compound	space group	lab value	functional	result
titanium(IV) carbide	P6₃/mmc	a = 3.06 Å (hexagonal martensite, deformation-induced martensite); TiC (cubic, Fm-3m): density 4.93 g/cm³ (293 K)	DFT (PBEsol)	density 4.206 g/cm^3; mean nearest-neighbour (NN) spacing 2.069 Å; lattice parameter along the a axis 3.583 Å; unit-cell parameter c 4.253 Å; average distance from the Ti site to its 4 nearest neighbors 2.083 Å
TiAl₂BaO₆	Imm2	-	DFT (PBE)	density 5.013 g/cm^3; mean nearest-neighbour (NN) spacing 1.955 Å; lattice parameter along the a axis 5.589 Å; cell parameter along the b axis 7.543 Å; unit-cell parameter c 5.267 Å; average distance from the Ti site to its 5 nearest neighbors 2.004 Å